Relaxed structures from a DFT study of an N vacancy near the interface of Al2SiO5 on GaN(0001)

They can include metastable forms and reference structures, such as a clean host or a free molecule. Learned potentials proposed many of the starting structures, and made any amorphous part.

A periodic cell (Al30Ga75H4N74O76Si15, charge +1), relaxed in HSE06:
274
Lattice="11.4785 0 0 -0.4415 11.47 0 0.5053 -0.5656 23.5528" pbc="T T T"
N 3.597 0.924 0.044
N 0.481 1.663 0.087
N 2.711 3.961 0.098
N 8.085 5.539 0.091
N 10.29 7.836 0.079
N 7.243 8.594 0.074
N 0.997 10.13 0.065
N 9.387 10.862 0.099
Ga 8.467 0.705 0.538
Ga 5.395 1.493 0.498
Ga 7.584 3.729 0.586
Ga 4.524 4.508 0.585
Ga 1.427 5.295 0.639
Ga 9.88 6 0.633
Ga 6.701 6.812 0.646
Ga 3.635 7.531 0.553
Ga 5.855 9.823 0.585
Ga 2.817 10.558 0.618
Ga 2.257 2.193 0.709
Ga 10.715 3 0.696
Ga 0.59 8.325 0.677
Ga 8.946 9.07 0.745
Ga -0.327 11.376 0.74
N 8.471 0.677 2.51
N 5.398 1.438 2.485
N 7.599 3.728 2.544
N 3.613 7.55 2.547
N 5.845 9.871 2.545
N 2.294 2.184 2.632
N 10.693 2.971 2.627
N 4.514 4.484 2.558
N 1.424 5.283 2.591
N 9.825 6.026 2.589
N 6.723 6.797 2.599
N 0.558 8.323 2.609
N 2.754 10.61 2.577
N 8.947 9.09 2.659
N -0.348 11.372 2.656
Ga 6.711 0.177 3.186
Ga 3.644 0.917 3.212
Ga 8.913 2.457 3.205
Ga 5.831 3.217 3.182
Ga 2.751 3.989 3.208
Ga 11.143 4.758 3.244
Ga 8.045 5.515 3.206
Ga 4.944 6.275 3.183
Ga 1.879 7.049 3.246
Ga 7.154 8.581 3.219
Ga 4.076 9.328 3.19
Ga 0.531 1.691 3.275
Ga 10.27 7.803 3.252
Ga 0.997 10.105 3.256
Ga 9.351 10.886 3.253
N 6.711 0.168 5.147
N 5.824 3.214 5.142
N 4.938 6.272 5.143
N 3.621 0.917 5.178
N 0.53 1.685 5.217
N 8.92 2.45 5.163
N 2.732 3.974 5.168
N 11.131 4.74 5.188
N 8.037 5.51 5.162
N 1.853 7.043 5.191
N 10.252 7.811 5.198
N 7.147 8.579 5.169
N 4.06 9.334 5.154
N 0.97 10.109 5.204
N 9.356 10.88 5.199
Ga 8.469 0.677 5.817
Ga 5.386 1.439 5.786
Ga 2.296 2.198 5.829
Ga 10.684 2.959 5.83
Ga 7.589 3.723 5.785
Ga 4.496 4.494 5.787
Ga 1.418 5.252 5.817
Ga 9.806 6.017 5.799
Ga 6.697 6.788 5.782
Ga 3.63 7.546 5.797
Ga 0.54 8.324 5.836
Ga 8.91 9.087 5.812
Ga 5.82 9.849 5.794
Ga 2.74 10.597 5.822
Ga 11.564 -0.091 5.858
N 5.367 1.436 7.745
N 7.582 3.715 7.743
N 4.476 4.486 7.74
N 9.808 6.011 7.743
N 6.685 6.788 7.735
N 3.62 7.536 7.739
N 5.807 9.846 7.747
N 11.55 -0.084 7.825
N 8.464 0.675 7.77
N 2.286 2.18 7.808
N 10.692 2.946 7.791
N 1.407 5.245 7.763
N 0.537 8.336 7.789
N 8.904 9.087 7.767
N 2.717 10.587 7.8
Ga 3.615 0.901 8.339
Ga 8.024 5.52 8.322
Ga 6.69 0.158 8.363
Ga 8.92 2.458 8.398
Ga 5.799 3.23 8.363
Ga 2.722 3.975 8.434
Ga 11.127 4.736 8.396
Ga 4.922 6.26 8.399
Ga 1.863 7.032 8.384
Ga 10.239 7.803 8.365
Ga 7.132 8.569 8.389
Ga 4.055 9.295 8.41
Ga 9.334 10.864 8.433
Ga 0.531 1.687 8.501
Ga 0.94 10.118 8.467
N 6.66 0.174 10.299
O 3.682 0.803 10.299
N 5.768 3.226 10.314
N 8.029 5.532 10.251
N 1.854 7.036 10.313
N 10.248 7.793 10.297
N 7.114 8.566 10.344
N 8.916 2.476 10.37
N 2.693 3.981 10.378
N 11.121 4.726 10.363
N 4.914 6.238 10.354
N 4.045 9.26 10.352
N 9.284 10.876 10.401
N 0.531 1.694 10.499
N 0.898 10.161 10.482
Ga 8.395 0.7 10.942
Ga 5.392 1.442 10.939
Ga 7.557 3.783 10.855
Ga 9.785 6.026 10.871
Ga 6.679 6.766 10.905
Ga 0.523 8.291 10.92
Ga 10.668 2.976 11.049
Ga 4.446 4.49 11.024
Ga 1.4 5.285 10.967
Ga 8.893 9.033 11.001
Ga 5.79 9.848 10.967
Ga 2.728 10.484 11.031
Ga 11.429 -0.044 11.138
Ga 3.599 7.488 11.094
Ga 2.265 2.275 11.337
H 9.111 8.866 12.507
O 7.513 3.834 12.707
O 9.736 5.705 12.722
O 6.799 6.43 12.701
O 0.82 8.028 12.716
O 5.81 10.226 12.722
O 8.137 1.014 12.822
O 5.396 1.761 12.79
O 3.108 10.343 12.767
O 4.143 4.164 12.889
O 1.16 5.366 12.881
O 3.527 7.044 12.865
O 10.746 0.313 12.996
O 10.891 3.127 13.034
Al 7.009 2.282 13.39
Al 3.761 2.195 13.469
Al 11.076 4.849 13.512
Al 8.134 5.435 13.527
Al 2.138 6.605 13.782
Al 9.159 0.022 13.869
Al 11.047 1.701 14.11
Si 0.413 8.7 14.123
O 7.938 9.94 14.104
Si 6.223 9.959 14.219
O 0.973 10.2 14.194
Si 2.542 10.752 14.2
O 3.019 0.879 14.333
Al 6.235 6.976 14.315
Si 4.255 4.679 14.432
O 10.388 8.522 14.538
O 7.985 6.974 14.714
O 5.758 8.538 14.769
O 8.799 4.486 14.861
O 5.559 5.467 14.855
Al 8.733 8.528 14.954
O 7.087 2.454 15.058
O 4.04 3.145 15.058
O 2.97 5.481 15.093
O 1.196 7.547 15.052
O 6.427 -0.341 15.285
O 9.696 1.014 15.261
O 0.705 1.9 15.334
O 11.213 5.279 15.285
O 3.236 10.152 15.527
Si 9.779 4.804 16.028
Al 0.148 6.815 16.422
O 8.707 9.359 16.439
Al 1.21 0.853 16.561
Si 6.724 2.55 16.563
Al 3.656 2.507 16.77
O 10.144 3.364 16.765
O 0.801 10.612 16.77
Al 6.141 -0.045 16.944
O 5.36 1.682 16.888
Al 9.55 1.465 17.032
O 1.949 3.528 17.012
Al 2.881 5.133 16.968
O 9.711 6.145 16.964
O 2.841 0.975 17.197
Al 2.837 10.616 17.15
O 6.853 3.939 17.302
O 7.708 1.433 17.409
O 1.517 6.217 17.395
O 11.269 8.199 17.429
Al 0.329 3.25 17.554
O 4.185 3.997 17.654
O 3.926 6.641 17.685
O 11.408 1.418 17.835
O 6.763 6.803 17.8
Si 0.512 9.505 17.923
Si 8.318 9.717 17.91
O 6.721 10.172 17.937
O 4.39 10.805 18.03
O 2.145 9.129 18.121
O 9.493 -0.224 18.218
Al 8.49 6.707 18.276
Al 2.438 7.38 18.435
Si 5.344 6.902 18.534
Al 5.684 4.132 18.599
O 8.605 8.42 18.824
O 11.368 4.102 18.999
O 9.227 2.511 19.122
Al 10.872 0.235 19.233
Al 5.442 9.997 19.208
O 11.385 10.293 19.164
O 8.888 5.261 19.266
O 4.955 8.299 19.263
Al 7.619 1.765 19.428
Si 9.842 4.021 19.536
O 6.257 2.834 19.635
O 5.397 5.602 19.565
O 2.085 6.983 20.036
O 7.144 0.169 20.066
O 10.729 0.935 20.907
O 5.361 10.025 21.048
O 10.216 3.718 21.161
O 1.761 -0.374 21.343
O 7.816 2.151 21.291
O 1.471 2.569 21.329
O 2.34 4.738 21.315
O 9.392 7.281 21.33
O 8.037 9.818 21.341
O 4.665 2.692 21.407
O 6.345 7.517 21.369
O 2.931 9.045 21.389
Si 6.301 2.991 21.512
O 6.724 4.536 21.507
Al 5.66 5.896 21.535
O 0.309 6.025 21.478
Si 2.41 6.371 21.489
O 4.047 6.695 21.515
O 0.233 8.646 21.471
Si 6.771 10.781 21.489
Al 0.502 4.226 21.599
Al 4.607 8.448 21.575
Al 9.531 2.131 21.661
Al 7.935 8.115 21.737
Al 0.876 1.001 21.787
Al 3.092 3.229 21.803
Si 1.521 9.587 21.845
Si 10.882 7.308 21.875
H 4.039 0.348 22.58
H 8.53 4.989 22.625
H 9.896 10.219 22.635
N 7.194 -0.345 23.254
N 6.351 2.686 23.403
N 2.317 6.522 23.38
N 9.492 1.921 23.504
N 11.692 4.16 23.522
N 5.477 5.716 23.546
N 4.634 8.745 23.519

A periodic cell (Al30Ga75H4N74O76Si15, net moment 1 μB), relaxed in HSE06:
274
Lattice="11.4785 0 0 -0.4415 11.47 0 0.5053 -0.5656 23.5528" pbc="T T T"
N 3.583 0.934 0.037
N 0.991 10.146 0.05
N 0.463 1.671 0.064
N 2.692 3.973 0.095
N 8.07 5.561 0.084
N 10.28 7.856 0.077
N 7.232 8.612 0.059
N 9.375 10.879 0.085
Ga 8.455 0.734 0.501
Ga 5.38 1.504 0.498
Ga 7.568 3.741 0.547
Ga 3.633 7.545 0.545
Ga 10.679 3.012 0.645
Ga 4.506 4.525 0.583
Ga 1.414 5.309 0.632
Ga 9.868 6.016 0.621
Ga 6.69 6.832 0.634
Ga 5.844 9.841 0.572
Ga 2.813 10.565 0.599
Ga 2.238 2.202 0.692
Ga 0.582 8.343 0.665
Ga 8.932 9.09 0.732
Ga -0.337 11.387 0.72
N 8.465 0.697 2.483
N 5.392 1.456 2.479
N 7.592 3.75 2.515
N 3.612 7.575 2.541
N 5.841 9.89 2.537
N 2.285 2.204 2.615
N 10.679 2.992 2.589
N 4.509 4.511 2.551
N 1.42 5.312 2.58
N 9.819 6.051 2.576
N 6.718 6.819 2.589
N 0.558 8.347 2.597
N 8.942 9.109 2.647
N 2.753 10.628 2.559
N -0.351 11.384 2.636
Ga 6.709 0.198 3.174
Ga 3.64 0.936 3.192
Ga 0.515 1.71 3.238
Ga 8.902 2.478 3.174
Ga 5.828 3.238 3.162
Ga 2.746 4.016 3.181
Ga 11.137 4.778 3.212
Ga 8.04 5.533 3.186
Ga 4.941 6.3 3.176
Ga 1.88 7.077 3.237
Ga 10.272 7.828 3.238
Ga 7.151 8.602 3.21
Ga 4.074 9.353 3.187
Ga 1.003 10.128 3.245
Ga 9.345 10.907 3.228
N 6.71 0.194 5.137
N 3.621 0.949 5.148
N 8.911 2.473 5.129
N 5.825 3.239 5.121
N 2.739 4.018 5.133
N 8.043 5.531 5.144
N 4.942 6.305 5.135
N 0.517 1.704 5.177
N 11.137 4.772 5.156
N 1.866 7.082 5.182
N 10.27 7.842 5.185
N 7.154 8.603 5.162
N 4.063 9.371 5.155
N 0.994 10.139 5.195
N 9.36 10.9 5.173
Ga 11.57 -0.08 5.828
Ga 8.475 0.699 5.793
Ga 5.378 1.467 5.779
Ga 2.291 2.238 5.758
Ga 10.674 2.99 5.776
Ga 7.586 3.744 5.77
Ga 4.506 4.522 5.765
Ga 1.425 5.29 5.785
Ga 9.813 6.048 5.777
Ga 6.705 6.808 5.769
Ga 3.64 7.584 5.802
Ga 0.557 8.361 5.837
Ga 8.923 9.109 5.797
Ga 5.826 9.875 5.792
Ga 2.756 10.648 5.84
N 8.486 0.691 7.741
N 5.354 1.466 7.733
N 2.249 2.268 7.699
N 10.673 2.991 7.724
N 7.582 3.732 7.725
N 4.5 4.517 7.717
N 1.424 5.304 7.729
N 9.826 6.05 7.72
N 6.704 6.8 7.719
N 3.645 7.583 7.748
N 8.932 9.099 7.749
N 5.826 9.87 7.745
N 11.569 -0.092 7.794
N 0.576 8.386 7.794
N 2.761 10.673 7.827
Ga 6.7 0.199 8.338
Ga 11.147 4.769 8.345
Ga 8.047 5.531 8.305
Ga 3.574 1.032 8.419
Ga 0.502 1.712 8.359
Ga 8.923 2.477 8.37
Ga 5.803 3.241 8.378
Ga 2.739 4.036 8.364
Ga 4.943 6.285 8.394
Ga 1.889 7.074 8.391
Ga 10.281 7.835 8.364
Ga 7.158 8.58 8.358
Ga 4.072 9.349 8.441
Ga 9.347 10.874 8.419
Ga 1.011 10.165 8.499
N 8.075 5.513 10.23
N 6.712 0.199 10.255
N 0.52 1.681 10.319
N 8.957 2.478 10.33
N 5.781 3.178 10.325
N 2.739 4.008 10.329
N 11.171 4.748 10.293
N 1.905 7.045 10.323
N 10.329 7.807 10.303
N 7.169 8.542 10.299
N 4.954 6.219 10.351
N 4.112 9.253 10.392
N 9.326 10.852 10.398
N 1.055 10.194 10.523
Ga 2.369 2.141 10.72
Ga 9.835 6.025 10.844
Ga 7.579 3.754 10.85
Ga 6.729 6.75 10.878
Ga 0.609 8.328 10.948
Ga 5.882 9.854 10.899
Ga 11.513 -0.068 11.032
Ga 8.444 0.707 10.956
Ga 5.322 1.331 10.978
Ga 10.721 2.996 10.957
Ga 4.496 4.464 11.032
Ga 1.432 5.287 10.954
Ga 8.931 9.01 10.996
Ga 3.655 7.473 11.111
Ga 2.941 10.524 11.276
H 9.039 8.666 12.487
O 2.288 1.998 12.611
O 6.039 10.373 12.599
O 7.578 3.812 12.698
O 9.799 5.648 12.688
O 6.853 6.381 12.663
O 8.372 1.079 12.828
O 5.483 1.8 12.811
O 0.953 8.164 12.76
O 11.108 0.36 12.882
O 11.146 3.139 12.856
O 4.142 4.113 12.902
O 1.18 5.437 12.854
O 3.571 6.994 12.877
O 3.345 10.09 13.017
Al 0.674 1.751 13.446
Al 7.133 2.247 13.414
Al 11.141 4.808 13.482
Al 8.201 5.411 13.494
Al 3.871 2.184 13.565
Al 2.154 6.625 13.785
Al 9.531 0.178 13.876
O 8.152 10.091 14.014
Si 6.462 10.068 14.087
Si 0.545 8.786 14.192
Al 6.346 7.007 14.26
Si 4.262 4.719 14.428
Si 2.877 10.685 14.419
O 3.483 0.789 14.532
O 10.489 8.818 14.493
O 1.307 10.176 14.483
O 8.118 7.008 14.61
O 5.959 8.625 14.573
O 5.547 5.558 14.812
Al 8.82 8.61 14.844
O 8.781 4.464 14.863
O 0.863 1.72 15.122
O 7.146 2.371 15.09
O 4.063 3.197 15.111
O 2.95 5.477 15.099
O 1.171 7.512 15.076
O 6.473 -0.322 15.175
O 11.203 5.24 15.259
O 9.778 0.744 15.456
O 3.551 10.252 15.898
Si 9.778 4.753 16.022
Al 0.103 6.756 16.429
O 8.593 9.214 16.412
Al 1.083 0.843 16.533
Si 6.692 2.427 16.578
Al 5.611 -0.382 16.663
O 5.32 1.518 16.834
Al 3.649 2.42 16.756
O 10.116 3.37 16.852
O 9.705 6.111 16.947
O 0.78 10.608 16.912
Al 9.503 1.345 17
O 1.774 3.513 16.984
Al 2.777 5.05 16.962
O 6.615 3.879 17.219
O 2.711 0.997 17.265
O 1.467 6.187 17.422
O 11.176 8.164 17.383
Al 2.658 10.655 17.424
O 7.794 1.606 17.537
Al 11.714 3.245 17.706
O 4.023 3.904 17.731
O 3.891 6.62 17.701
O 6.709 6.773 17.747
Si 8.145 9.695 17.828
O 6.535 10.136 17.777
O 11.317 1.392 17.86
Si 0.399 9.432 17.977
O 9.38 -0.288 18.214
Al 8.435 6.734 18.221
O 2.026 9.063 18.211
O 4.216 10.828 18.24
Si 5.318 6.902 18.532
Al 2.411 7.33 18.455
Al 5.573 4.092 18.591
O 8.451 8.441 18.815
Al 10.757 0.152 19.242
O 11.318 4.102 19.159
Al 5.445 10.065 19.229
O 11.238 10.191 19.215
O 8.838 5.314 19.267
O 4.972 8.31 19.279
Al 7.54 1.734 19.398
O 9.164 2.549 19.463
O 6.197 2.824 19.641
O 5.374 5.588 19.555
Si 9.767 4.093 19.662
O 7.103 0.084 19.984
O 2.066 6.964 20.058
O 10.688 0.909 20.893
O 5.35 10.026 21.087
O 1.741 -0.368 21.312
O 7.66 1.991 21.347
O 1.418 2.576 21.321
O 10.129 3.823 21.29
O 2.319 4.735 21.325
O 9.388 7.308 21.32
O 4.606 2.631 21.418
O 6.347 7.499 21.362
O 2.923 9.046 21.378
O 8.034 9.847 21.358
Al 9.436 2.151 21.529
Si 6.237 2.945 21.517
O 6.687 4.488 21.506
Al 5.658 5.881 21.518
O 0.291 6.038 21.488
Si 2.408 6.364 21.506
O 4.044 6.686 21.512
Al 4.604 8.441 21.545
O 0.231 8.654 21.469
Si 6.754 10.799 21.488
Al 0.461 4.242 21.591
Al 7.925 8.135 21.715
Al 0.829 0.998 21.761
Al 3.047 3.217 21.804
Si 1.517 9.598 21.829
Si 10.873 7.324 21.875
H 4.035 0.368 22.571
H 8.536 5.011 22.619
H 9.882 10.232 22.621
N 7.175 -0.336 23.259
N 9.462 1.939 23.427
N 6.311 2.699 23.42
N 2.311 6.535 23.379
N 11.686 4.181 23.525
N 5.469 5.726 23.539
N 4.626 8.749 23.506

A periodic cell (Al30Ga75H4N74O76Si15, charge -1), relaxed in HSE06:
274
Lattice="11.4785 0 0 -0.4415 11.47 0 0.5053 -0.5656 23.5528" pbc="T T T"
N 3.578 0.937 0.031
N 0.988 10.15 0.045
N 0.456 1.675 0.058
N 2.686 3.978 0.09
N 8.063 5.564 0.082
N 10.275 7.859 0.075
N 7.227 8.614 0.058
N 9.368 10.882 0.081
Ga 8.449 0.738 0.504
Ga 5.374 1.507 0.499
Ga 7.561 3.744 0.548
Ga 3.629 7.549 0.548
Ga 10.672 3.017 0.642
Ga 4.501 4.53 0.583
Ga 1.408 5.314 0.63
Ga 9.862 6.019 0.623
Ga 6.684 6.835 0.638
Ga 5.838 9.843 0.576
Ga 2.809 10.569 0.6
Ga 2.232 2.205 0.689
Ga 0.578 8.347 0.666
Ga 8.926 9.093 0.734
Ga -0.344 11.389 0.717
N 8.457 0.701 2.481
N 5.386 1.459 2.473
N 7.583 3.753 2.512
N 4.505 4.515 2.545
N 3.608 7.579 2.538
N 5.835 9.894 2.537
N 2.277 2.209 2.607
N 10.669 2.998 2.58
N 1.412 5.32 2.573
N 9.811 6.056 2.574
N 6.712 6.822 2.589
N 0.553 8.352 2.594
N 8.936 9.112 2.645
N 2.748 10.631 2.553
N -0.358 11.385 2.627
Ga 6.7 0.202 3.182
Ga 3.632 0.939 3.195
Ga 0.504 1.713 3.231
Ga 8.893 2.482 3.177
Ga 5.819 3.239 3.169
Ga 2.74 4.023 3.177
Ga 11.13 4.783 3.212
Ga 8.033 5.535 3.192
Ga 4.934 6.303 3.183
Ga 1.875 7.083 3.241
Ga 10.267 7.832 3.243
Ga 7.145 8.606 3.218
Ga 4.067 9.359 3.197
Ga 0.999 10.134 3.25
Ga 9.339 10.911 3.232
N 6.699 0.198 5.138
N 3.61 0.955 5.137
N 8.898 2.477 5.125
N 5.813 3.237 5.12
N 2.733 4.033 5.116
N 8.035 5.531 5.145
N 4.936 6.308 5.136
N 0.497 1.707 5.157
N 11.129 4.778 5.15
N 1.861 7.091 5.178
N 10.267 7.846 5.184
N 7.149 8.605 5.163
N 4.057 9.378 5.156
N 0.991 10.146 5.191
N 9.352 10.903 5.17
Ga 2.273 2.249 5.741
Ga 11.566 -0.075 5.832
Ga 8.466 0.702 5.799
Ga 5.357 1.466 5.804
Ga 10.663 2.994 5.776
Ga 7.57 3.742 5.782
Ga 4.498 4.52 5.774
Ga 1.419 5.298 5.785
Ga 9.806 6.053 5.784
Ga 6.699 6.809 5.776
Ga 3.635 7.591 5.812
Ga 0.555 8.371 5.847
Ga 8.919 9.112 5.803
Ga 5.82 9.879 5.804
Ga 2.752 10.662 5.864
N 2.207 2.3 7.642
N 8.479 0.692 7.739
N 5.323 1.452 7.745
N 10.65 3.003 7.715
N 7.559 3.727 7.731
N 4.494 4.511 7.718
N 1.411 5.323 7.722
N 9.815 6.057 7.722
N 6.7 6.797 7.72
N 8.934 9.101 7.749
N 5.829 9.867 7.748
N 11.567 -0.088 7.788
N 3.645 7.587 7.751
N 0.576 8.398 7.796
N 2.764 10.686 7.831
Ga 0.489 1.725 8.348
Ga 11.141 4.774 8.345
Ga 8.039 5.522 8.313
Ga 6.686 0.205 8.352
Ga 8.909 2.478 8.375
Ga 5.778 3.211 8.411
Ga 2.72 4.037 8.353
Ga 4.936 6.278 8.4
Ga 1.888 7.085 8.399
Ga 10.287 7.841 8.374
Ga 7.161 8.577 8.36
Ga 9.349 10.879 8.423
Ga 3.506 1.076 8.506
Ga 4.068 9.36 8.461
Ga 1.026 10.182 8.525
N 8.076 5.491 10.236
N 6.767 0.167 10.259
N 0.483 1.695 10.303
N 8.948 2.48 10.33
N 2.718 4.019 10.312
N 11.168 4.755 10.29
N 1.915 7.054 10.328
N 10.356 7.807 10.311
N 7.206 8.511 10.297
N 5.758 3.109 10.355
N 4.96 6.192 10.35
N 4.156 9.224 10.402
N 9.349 10.844 10.398
N 1.097 10.215 10.532
Ga 2.385 2.1 10.61
Ga 9.837 6.027 10.843
Ga 10.714 3 10.948
Ga 7.547 3.727 10.853
Ga 1.435 5.29 10.945
Ga 6.73 6.728 10.871
Ga 5.931 9.825 10.885
Ga 11.546 -0.067 11.014
Ga 8.471 0.702 10.954
Ga 4.482 4.423 11.012
Ga 0.65 8.365 10.953
Ga 8.96 9.005 10.995
Ga 5.303 1.153 11.096
Ga 3.672 7.467 11.112
Ga 3.15 10.629 11.35
O 2.314 1.979 12.546
H 9.051 8.671 12.492
O 6.051 10.364 12.595
O 7.606 3.816 12.704
O 9.81 5.656 12.692
O 6.861 6.381 12.662
O 8.405 1.081 12.835
O 0.962 8.146 12.778
O 11.133 0.355 12.877
O 5.538 1.821 12.876
O 11.155 3.139 12.851
O 4.131 4.097 12.892
O 1.184 5.437 12.851
O 3.589 6.958 12.876
O 3.362 9.953 13.079
Al 0.713 1.752 13.401
Al 7.176 2.257 13.433
Al 3.882 2.168 13.534
Al 11.152 4.804 13.475
Al 8.211 5.415 13.486
Al 2.148 6.642 13.763
Al 9.565 0.176 13.869
O 8.164 10.096 14.021
Si 6.472 10.066 14.085
Si 0.551 8.786 14.201
Al 6.341 6.998 14.253
Si 4.247 4.714 14.408
Si 2.889 10.648 14.422
O 3.502 0.755 14.486
O 10.495 8.803 14.512
O 1.303 10.178 14.505
O 8.117 7.003 14.613
O 5.978 8.62 14.578
O 5.535 5.55 14.805
Al 8.818 8.605 14.838
O 8.778 4.474 14.868
O 0.896 1.729 15.085
O 7.228 2.351 15.116
O 4.051 3.187 15.097
O 2.941 5.471 15.095
O 1.183 7.515 15.089
O 6.479 -0.331 15.18
O 11.205 5.244 15.259
O 9.825 0.718 15.464
O 3.554 10.252 15.921
Si 9.781 4.758 16.019
Al 0.108 6.761 16.422
O 8.588 9.196 16.415
Al 1.08 0.846 16.498
Si 6.709 2.421 16.581
Al 5.604 -0.384 16.657
Al 3.657 2.422 16.734
O 5.329 1.52 16.821
O 10.113 3.372 16.851
Al 2.769 5.048 16.942
O 0.778 10.62 16.927
Al 9.504 1.341 16.989
O 1.763 3.519 16.984
O 9.708 6.112 16.952
O 2.711 1.005 17.241
O 6.619 3.874 17.219
O 1.466 6.187 17.422
O 11.182 8.164 17.392
Al 2.655 10.668 17.431
O 7.801 1.6 17.552
Al 11.708 3.245 17.706
O 4.021 3.906 17.716
O 3.891 6.629 17.698
O 6.708 6.774 17.748
Si 8.143 9.69 17.827
O 6.533 10.134 17.781
O 11.317 1.394 17.853
Si 0.4 9.435 17.982
O 9.383 -0.296 18.211
Al 8.435 6.737 18.215
O 2.028 9.069 18.216
O 4.215 10.845 18.251
Al 2.408 7.331 18.45
Si 5.315 6.906 18.53
Al 5.567 4.093 18.583
O 8.449 8.44 18.82
Al 10.759 0.154 19.233
O 11.314 4.102 19.163
Al 5.443 10.07 19.229
O 11.236 10.19 19.222
O 8.836 5.319 19.268
O 4.973 8.313 19.281
Al 7.537 1.737 19.402
O 9.16 2.556 19.473
O 6.191 2.826 19.638
O 5.369 5.588 19.551
Si 9.764 4.099 19.664
O 7.104 0.087 19.988
O 2.062 6.969 20.055
O 10.686 0.913 20.885
O 5.347 10.029 21.087
O 1.739 -0.364 21.308
O 7.654 1.996 21.347
O 1.414 2.579 21.317
O 10.124 3.83 21.293
O 2.314 4.739 21.321
O 9.384 7.312 21.32
O 4.599 2.636 21.413
O 6.344 7.5 21.36
O 2.92 9.051 21.373
O 8.029 9.848 21.358
Al 9.431 2.156 21.524
Si 6.23 2.949 21.517
O 6.682 4.491 21.503
Al 5.654 5.883 21.517
O 0.285 6.042 21.483
Si 2.404 6.369 21.503
O 4.04 6.689 21.507
Al 4.6 8.444 21.544
O 0.228 8.657 21.467
Si 6.751 10.8 21.491
Al 0.456 4.247 21.589
Al 7.92 8.136 21.716
Al 0.824 1.001 21.756
Al 3.042 3.222 21.802
Si 1.514 9.601 21.827
Si 10.869 7.328 21.875
H 4.032 0.369 22.566
H 8.53 5.015 22.617
H 9.871 10.235 22.617
N 7.171 -0.332 23.258
N 9.456 1.942 23.422
N 6.304 2.703 23.415
N 2.306 6.54 23.374
N 11.681 4.186 23.519
N 5.464 5.73 23.535
N 4.622 8.752 23.502
